the aqueous cleavage of the Si-O bond of Si(OPO(OH)2)(OSiH3)2-OSiH3 (a cluster model of SiO2) by acid hydrolysis with H3O⁺, 3 further explicit waters, etchant at 1 mol/L, associative path
functional: PBE0-D3(BJ)/SMD//B3LYP-D4
remark: this method missed its lab check; probably too high, as the hydronium must stay beside the bond
Gibbs energy of the reactant complex relative to the separated reactants (25 °C): -4.6 kJ/mol
Gibbs energy of the first transition state relative to the separated reactants (Si-O forms, 25 °C): 58.5 kJ/mol
Gibbs energy of the first intermediate relative to the separated reactants (adduct, 25 °C): 50.9 kJ/mol
Gibbs energy of the second transition state relative to the separated reactants (H transfer, 25 °C): 62.3 kJ/mol
Gibbs energy of the second intermediate relative to the separated reactants (adduct, 25 °C): 62.6 kJ/mol
Gibbs energy of the third transition state relative to the separated reactants (Si-O breaks and H transfer, 25 °C): 63.5 kJ/mol

oxidation by aqueous H<sub>2</sub>O<sub>2</sub> of the Si–Si bond in silicon modeled as a Si(SiH<sub>3</sub>)F<sub>2</sub>–SiH<sub>3</sub> cluster, reactants plus 3 explicit H2O, etchant conc. 1 M, multistep oxidative route
functional: ωB97M-V/C-PCM//B3LYP-D4
remark: this method missed its lab check
Gibbs energy of the reactant complex relative to the separated reactants (25 °C): 24.2 kJ/mol
Gibbs energy of the first transition state relative to the separated reactants (Si-O forms and H transfer, 25 °C): 42.8 kJ/mol
Gibbs energy of the intermediate relative to the separated reactants (adduct, 25 °C): 47.7 kJ/mol
Gibbs energy of the second transition state relative to the separated reactants (Si-O forms, Si-Si breaks, O-O breaks and H transfer, 25 °C): 75.2 kJ/mol
Gibbs energy of the product complex relative to the separated reactants (25 °C): -530.1 kJ/mol

Si-O bond-breaking step in wet etching of low-k OSG (modeled by the Si(CH<sub>3</sub>)(OH)<sub>2</sub>-OH cluster) by HF plus H<sub>3</sub>O⁺ in water, 3 additional explicit water molecules, 1 M preassociated etchant, associative pathway
functional: ωB97M-V/C-PCM//B3LYP-D4
remark: this method missed its lab check
Gibbs energy of the reactant complex relative to the separated reactants (25 °C): 21.1 kJ/mol
Gibbs energy of the first transition state relative to the separated reactants (Si-F forms and 3 H transfers, 25 °C): 68.6 kJ/mol
Gibbs energy of the first intermediate relative to the separated reactants (adduct, 25 °C): 20.1 kJ/mol
Gibbs energy of the second intermediate relative to the separated reactants (adduct, 25 °C): 19.5 kJ/mol
Gibbs energy of the product complex relative to the separated reactants (25 °C): -11.5 kJ/mol

aqueous cleavage of the Al-O bond of [Al(OH)3-OSi(OH)3]⁻ (a cluster model of a silicate of Al) by F⁻, with 3 extra explicit water molecules and 1 M etchant, route where the new group first attaches to the metal
functional: r²SCAN-D4/SMD//B3LYP-D4
remark: this method missed its lab check; continuum solvation is poor at so high a charge; includes the metal's uptake of water; the metal may hold too few waters; forms with a further bridge, which can be much lower, were left out
Gibbs energy of the reactant complex relative to the separated reactants (25 °C): 8.2 kJ/mol
Gibbs energy of the first transition state relative to the separated reactants (Al-F forms, 25 °C): 27.6 kJ/mol
Gibbs energy of the intermediate relative to the separated reactants (with the bond whole and a new group other than water on the metal, 25 °C): 10.8 kJ/mol
Gibbs energy of the second transition state relative to the separated reactants (Al-O breaks, 25 °C): 41.8 kJ/mol
Gibbs energy of the product complex relative to the separated reactants (25 °C): 23.8 kJ/mol

SiH<sub>2</sub>(SiH<sub>3</sub>)-H + HF (Si-H cleavage in water, Si cluster model), adduct-free direct pathway, 1 M etchant, 3 added explicit waters
functional: PBE0-D3(BJ)/SMD//B3LYP-D4
remark: this method missed its lab check
Gibbs energy of the reactant complex relative to the separated reactants (25 °C): 26.4 kJ/mol
Gibbs energy of the transition state relative to the separated reactants (Si-F forms, Si-H breaks and 4 H transfers, 25 °C): 85.9 kJ/mol
Gibbs energy of the product complex relative to the separated reactants (25 °C): -25.1 kJ/mol

oxidation by aqueous Br<sub>2</sub> of the Si–Si bond in silicon modeled as a Si(SiH<sub>3</sub>)F<sub>2</sub>–SiH<sub>3</sub> cluster, extra explicit H2O: 3, etchant: 1 mol/L, mechanism: one-step oxidation
functional: ωB97M-V/C-PCM//B3LYP-D4
remark: this method missed its lab check
Gibbs energy of the reactant complex relative to the separated reactants (25 °C): 21.8 kJ/mol
Gibbs energy of the transition state relative to the separated reactants (Si-O forms, Si-Br forms, Si-Si breaks, Br-Br breaks and H transfer, 25 °C): 77.9 kJ/mol
Gibbs energy of the product complex relative to the separated reactants (25 °C): -322.2 kJ/mol

splitting of the silicon model compound Si(SiH<sub>3</sub>)<sub>2</sub>(OH)-SiH<sub>3</sub> at the Si-Si bond by the F⁻ anion in water, 1 further explicit water, etchant at 1 mol/L, associative path
functional: LC-ωPBE-D3(BJ)/SMD//B3LYP-D4
remark: this method missed its lab check; with so few waters the separated reactants lie too high, so the etchant seems too reactive
Gibbs energy of the reactant complex relative to the separated reactants (25 °C): -8.8 kJ/mol
Gibbs energy of the first transition state relative to the separated reactants (Si-F forms, 25 °C): 13.0 kJ/mol
Gibbs energy of the first intermediate relative to the separated reactants (adduct, 25 °C): 5.9 kJ/mol
Gibbs energy of the second transition state relative to the separated reactants (Si-Si breaks, 25 °C): 43.4 kJ/mol
Gibbs energy of the second intermediate relative to the separated reactants (with the bond broken and a new group on the center, 25 °C): 36.1 kJ/mol
Gibbs energy of the product complex relative to the separated reactants (25 °C): -63.5 kJ/mol

breaking of the Si-O bond in a cluster model of SiO<sub>2</sub>, Si(OH)<sub>2</sub>F-OSiH<sub>3</sub>, on reaction with H<sub>2</sub>PO<sub>4</sub>⁻ in the aqueous phase, 3 additional explicit water molecules, 1 M etchant, associative mechanism
functional: ωB97M-V/C-PCM//B3LYP-D4
remark: this method missed its lab check
Gibbs energy of the reactant complex relative to the separated reactants (25 °C): 0.7 kJ/mol
Gibbs energy of the first transition state relative to the separated reactants (Si-O forms, 25 °C): 8.7 kJ/mol
Gibbs energy of the first intermediate relative to the separated reactants (adduct, 25 °C): 2.2 kJ/mol
Gibbs energy of the second intermediate relative to the separated reactants (adduct, 25 °C): 37.3 kJ/mol
Gibbs energy of the third transition state relative to the separated reactants (Si-O breaks, 25 °C): 40.4 kJ/mol
Gibbs energy of the product complex relative to the separated reactants (25 °C): 10.9 kJ/mol